First-principles data

According to r2SCAN on HSE06 geometries, Si at the La position complexed with the La vacancy in hexagonal lanthana (charge -1, spin 1/2, about C1 symmetry, nucleus: La with 7 O at 2.35 to 2.67 Å, 2.49 Å from the atom with the most spin, mean of 2 alike) (remark: this charge is never the stable one; the isotropic part lacks core polarization) has an A_iso(¹³⁹La) of -28.1 MHz and a lanthanum-139 axial hyperfine parameter b (with A∥ = a + 2b) of 2.02 MHz.
According to PBEsol on HSE06 geometries, C at the Al position complexed with La at the Al position in sapphire (aluminum oxide) (charge -2, spin 1/2, about C1 symmetry, nucleus: La with 10 O at 2.13 to 3.09 Å and 1 C at 2.78 Å, part of the defect, 2.78 Å from the atom with the most spin) (remark: the isotropic part lacks core polarization) has an A_iso(¹³⁹La) of -6.10 MHz and a lanthanum-139 axial hyperfine parameter b (with A∥ = a + 2b) of 2.31 MHz.